Computed values

ωB97M-V//r2SCAN+rVV10 gives the reaction Ni* + 2 F* + Si(CH3)3(OCH3)(g) → Ni vacancy + NiF(OCH3)(g) + SiF(CH3)3(g) at a top Ni atom (originally bonded to 5 F) on NiF2(110) (1.20 nm² cell) (remark: r2SCAN+rVV10 missed its lab check on which materials etch) an energy change of the overall reaction per etched atom of 5.29 eV.